Simulation summary

ωB97M-V//ωB97X-D3(BJ) run on gaseous Ru(CO)(CNMe), name: carbonyl(methyl isocyanide)ruthenium (remark: not checked against measurements; unsure, as CCSD(T) disagrees; a ground state's spin is unsure) finished: adiabatic ionization potential = 6.08 eV
transition-state theory on optB88-vdW//r²SCAN+rVV10 run on W(110) (clean surface), reaction HfCp(NMe2)3 → Hf(C5H5)(NMe2)2* + NMe2* (HfCp(NMe2)3 = (cyclopentadienyl)tris(dimethylamido)hafnium) at a full inhibitor layer of octylphosphonic acid (bound by OctPO3H2 → PC8H18O3* + ½ H2; 5.4 per nm²), 1.48 nm² slab cell, gas phase at 10 Pa (remark: not checked against measurements; a structure isn't fully relaxed; a surface atom is drawn up, over an unknown barrier; from a constrained structure, not a true saddle; its electronic state is in doubt; the final products' energy is unknown; with estimated vibrations) finished: log10 of the net turnover frequency in s⁻¹ at 150 °C, neglecting competing reactions = -161.4, log10 of the net turnover frequency in s⁻¹ at 250 °C, neglecting competing reactions = -131.9, log10 of the net turnover frequency in s⁻¹ at 350 °C, neglecting competing reactions = -111.9
r²SCAN run on the CsCl-type RhAl(110) / 4 atomic planes of bcc Ta(110) / CsCl-type RhAl(110) junction, listed from the bottom up, matched at 4:6:4 surface cells, strained by up to 2.7%, each crystal's close-packed rows turned from the last one's by 16° then 16° (remark: an idealized interface) finished: interlayer spacing (between the Ta and the upper RhAl) = 2.35 Å, minimum Ta-Al distance between the Ta layer and the top RhAl layer = 2.81 Å, minimum Ta-Rh distance between the Ta layer and the top RhAl layer = 2.76 Å
r²SCAN run on the Si adatom on Si-terminated C49 ZrSi2(021), ideal cut (remark: this method missed its lab check on pure metals' adatoms; a lower path may exist; another, rearranged cut of this plane is lower; this ideal face wouldn't be stable in equilibrium) finished: energy barrier to migration at right angles to [100] = 1.48 eV
PBE0-D3(BJ) on r²SCAN+rVV10 geometries run on SiOₓ glass (x = 1.5, simulated as Si₄₄O₆₆), reaction Si-O + H2O → Si-OH + H-O of one molecule with one Si-O bond, for the bond that gave the lowest TS in the search (remark: barely checked against measurements; the glass is a bond-switching model; probably about 0.2 eV too low, to judge by coupled cluster on molecules) finished: Ea (from the molecule's lowest state next to the bond) = 0.89 eV
transition-state theory on ωB97M-V//r²SCAN+rVV10 with a CCSD(T) cluster correction run on Si(100)-(2×1):H with one H on each dimer atom, etch step (*Si)2(*SiH)SiH + H2O(g) → (*Si)2(*SiH)Si(OH) + H2(g) (H2O replacing H), lateral cell area of 1.18 nm² (remark: r2SCAN+rVV10 missed its lab check on barriers) finished: common logarithm of the reaction frequency per free site in s⁻¹ at 25 °C, gas supplied at 1 Torr = -24.2, common logarithm of the reaction frequency per free site in s⁻¹ at 250 °C, gas supplied at 1 Torr = -12.6, common logarithm of the reaction frequency per free site in s⁻¹ at 600 °C, gas supplied at 1 Torr = -6.3, log10 of the unimolecular rate constant in s⁻¹ at 25 °C, adsorbed state to transition state = -18.5, log10 of the unimolecular rate constant in s⁻¹ at 250 °C, adsorbed state to transition state = -5.6
HSE06 (partly with r²SCAN force constants) + T-matrix and Boltzmann transport run on c-BAs, Sb atom occupying an As lattice site (Sb(As)), neutral defects at 1e20 cm⁻³ (remark: the same calculation in r2SCAN missed its lab check) finished: mean phonon-defect scattering rate at 1.5 THz (mass perturbation only) = 0.096 ns⁻¹, mean phonon-defect scattering rate at 2 THz (mass perturbation only) = 0.35 ns⁻¹, mean phonon-defect scattering rate at 3 THz (mass perturbation only) = 3.2 ns⁻¹, mean phonon-defect scattering rate at 4 THz (mass perturbation only) = 29 ns⁻¹, mean phonon-defect scattering rate at 6 THz (mass perturbation only) = 28 ns⁻¹, mean phonon-defect scattering rate at 8 THz (mass perturbation only) = 27 ns⁻¹
LC-ωPBE-D3(BJ)/SMD//B3LYP-D4 run on aqueous Si-Ge scission with the HF/H₃O⁺ pair as the etchant (Si(GeH₃)(OH)₂-GeH₃ cluster for SiGe), associative reaction path, 1 M etchant as a preformed complex, 3 added explicit waters (remark: this method missed its lab check; the change with temperature is unreliable; ωB97M-V's barriers for Ge and SiGe are far above those from measured etch rates) finished: per-bond log10 TST rate (rate in s⁻¹) for 1 M preassociated etchant at T = 80 °C = -3.1